DFT results

## interstitial O near the interface of SiO2 on Si0.5Ge0.5(001) strained to Si, 0.8 Å into the Si0.5Ge0.5 from interface 2, bonded to 2 Si at charge 0, bonded to 2 Si at charge -2
DFT-r2SCAN results
remark: one site in one model; one charge is only metastable; the defect moves or rebonds away from this site; its depth differs with its charge; the same calculation in HSE06 missed its lab check
-1/-2 trap level above the Si0.5Ge0.5 valence band edge: 0.50 eV

## missing germanium atom near the interface of pseudomorphic Si0.5Ge0.5 on Si(001), 3.5 Å into the Si0.5Ge0.5 from interface 1
DFT-HSE06 results
remark: one site in one model; a nearby site is lower; a lower state of another sort isn't counted; this method missed its lab check
0/-1 trap level above the Si0.5Ge0.5 valence band edge: 0.31 eV